Calculated properties

V2FeNi9 (P4/mmm) | r2SCAN | average Bader charge of V: 1.15 e | average Bader charge of Fe: 0.55 e | average Bader charge of Ni: -0.32 e
ScSb₃Te₆ (R3̄m, rhombohedral) | r²SCAN+rVV10 | average Bader charge of Sc: 1.68 e | average Bader charge of Sb: 0.61 e | average Bader charge of Te: -0.59 e
RuIr₂Ga₄ (I4/mmm, tetragonal) | r2SCAN | average Bader charge of Ru: -0.62 e | average Bader charge of Ir: -1.06 e | average Bader charge of Ga: 0.69 e
AgFe2I6Cl2 (P-3) | r²SCAN+U+rVV10 | average Bader charge of Ag: 0.45 e | average Bader charge of Fe: 1.26 e | average Bader charge of I: -0.31 e | average Bader charge of Cl: -0.55 e